DFT results

DFT-HSE06 gives the Al–Au complex (Al_Si–Au_Si) in diamond cubic Si (charge +1, spin 1/2, about Cs symmetry, nucleus: Si with 3 Si at 2.34 to 2.36 Å and 1 Au at 2.42 Å, with the most spin) (remark: the isotropic part lacks core polarization) an isotropic hyperfine interaction with the ²⁹Si nucleus of -55.5 MHz and an anisotropic ²⁹Si hyperfine constant b (A∥ = a + 2b) of -28.2 MHz.
PBEsol on HSE06 geometries predicts that interstitial Si (Si_i) in 4H-SiC (4H polytype, charge -1, spin 1/2, about C1 symmetry, nucleus: Si with 4 C at 1.79 to 1.89 Å, 2.82 Å from the atom with the most spin) (remark: this charge is never the stable one; the isotropic part lacks core polarization) has an isotropic hyperfine interaction with the ²⁹Si nucleus of -17.8 MHz and an anisotropic ²⁹Si hyperfine constant b (A∥ = a + 2b) of -1.88 MHz.